First-principles data

1. amorphous oxide with a metal composition of In:Ga:Zn = 1:1:4, interstitial H (charge 0; as H on metal; nearest metals Zn at 1.8 Å, Zn at 2.1 Å, Ga at 2.4 Å, Zn at 2.4 Å and Zn at 2.9 Å): HSE (remark: not checked against measurements; a learned potential made the glass) energy of this form relative to the mean of the charge states either side, positive when it is never stable, counting only the hydride at -1 1.86 eV
2. amorphous Ga-Zn-O with Ga:Zn = 1:1, O vacancy holding one H (charge 0; as H on metal; the missing O was bonded to 1 Ga and 3 Zn; nearest metals Zn at 1.8 Å, Ga at 1.9 Å, Zn at 1.9 Å, Zn at 2.0 Å and Zn at 3.7 Å): HSE (remark: not checked against measurements; a learned potential made the glass; it may ionize in a larger cell) E_q − ½(E_(q−1) + E_(q+1)) (> 0: charge state q never stable) 0.18 eV
3. amorphous Ga-Zn-O with Ga:Zn = 2:1, O vacancy (charge +1; the missing O was bonded to 3 Ga; nearest metals Ga at 1.6 Å, Ga at 1.9 Å, Ga at 2.1 Å, Zn at 3.2 Å and Ga at 3.2 Å): HSE (remark: not checked against measurements; a learned potential made the glass) E_q − ½(E_(q−1) + E_(q+1)) (> 0: charge state q never stable) 1.29 eV
4. amorphous Ga-Zn-O with Ga:Zn = 1:5, O vacancy holding one H (charge 0; as H on metal; the missing O was bonded to 4 Zn; nearest metals Zn at 1.8 Å, Zn at 1.8 Å, Zn at 2.2 Å, Zn at 2.7 Å and Zn at 3.3 Å): HSE (remark: not checked against measurements; a learned potential made the glass; it may ionize in a larger cell) E_q − ½(E_(q−1) + E_(q+1)) (> 0: charge state q never stable) 1.24 eV
5. amorphous oxide with a metal composition of In:Ga:Zn = 4:1:1, interstitial H (charge 0; as H on metal; nearest metals Zn at 1.7 Å, In at 2.7 Å, In at 2.7 Å, In at 2.8 Å and In at 3.0 Å): HSE (remark: not checked against measurements; a learned potential made the glass) energy of this form relative to the mean of the charge states either side, positive when it is never stable, counting only the hydride at -1 2.22 eV
6. amorphous oxide with a metal composition of In:Ga:Zn = 1:2:1, interstitial H (charge 0; as H on metal; nearest metals Ga at 1.7 Å, Ga at 2.7 Å, In at 2.9 Å, Ga at 3.0 Å and Ga at 3.1 Å): HSE (remark: not checked against measurements; a learned potential made the glass) energy of this form relative to the mean of the charge states either side, positive when it is never stable, counting only the hydride at -1 2.36 eV
7. amorphous oxide with a metal composition of In:Ga:Zn = 5:1:6, O vacancy with one H 2.4 Å away (charge 0; as H on metal; the missing O was bonded to 2 In and 2 Zn; the metals nearest to the vacant site are In at 1.8 Å, In at 2.0 Å, In at 2.5 Å, Zn at 2.5 Å and Zn at 2.8 Å): HSE (remark: not checked against measurements; a learned potential made the glass; it may ionize in a larger cell) E_q − ½(E_(q−1) + E_(q+1)) (> 0: charge state q never stable) 0.95 eV
8. low-density a-InGaZnO4 (ρ = 4.75 g/cm³), O vacancy (charge +1; the missing O was bonded to 1 In, 1 Ga and 2 Zn; nearest metals Ga at 2.0 Å, In at 2.1 Å, Zn at 2.7 Å, Zn at 2.8 Å and In at 3.3 Å): HSE (remark: not checked against measurements; a learned potential made the glass) E_q − ½(E_(q−1) + E_(q+1)) (> 0: charge state q never stable) 0.89 eV